triclinic C₁₄H₁₆N₂Te₆ (P1̄), pressure: 4 GPa; HISS; theoretical VBM–CBM gap: 0.76 eV